MoNb<sub>8</sub>V<sub>2</sub>, (100) thin film, about 8 Å thick (on the ordered crystal's own axes), with Ti for the outermost V by HSE06 => work function 3.6 eV
Hf<sub>2</sub>ScZn<sub>3</sub> (space group P4/mmm) by PBEsol => density of states within about 0.4 eV of the Fermi level 0.686 states/eV per atom
CoIrRu (space group I4mm), palladium atom occupying a ruthenium lattice site (Pd<sub>Ru</sub>), 1 in 9 by PBEsol => substitution energy 0.2 eV
Al<sub>3</sub>CoRu<sub>2</sub> (space group I4/mmm) by PBEsol => elastic constant C33 344.9 GPa, elastic constant C44 134.9 GPa, Poisson's ratio (Hill average) 0.262
AlCu<sub>5</sub> (space group P-62m), (10-10) surface plane, 15.3 Å film by HSE06 (remark: doubtful: it includes the strain energy of another functional's geometry) => surface energy 1.6 J/m²
Co<sub>4</sub>PSi<sub>3</sub>Y<sub>2</sub> (space group P4mm), neutral hydrogen at an interstitial site (H<sub>i</sub>), 40-atom cell, from the pure elements by PBEsol => defect formation energy 0.2 eV
ordered In<sub>0.8</sub>Ga<sub>0.2</sub>As (space group I4/m) by PBEsol => volume 22 Å³ per atom
Pt<sub>3</sub>V (space group Pm-3m), chromium atom occupying a platinum lattice site (Cr<sub>Pt</sub>), 1 in 24 by MACE-MPA-0 (machine-learned potential) => substitution energy 0.2 eV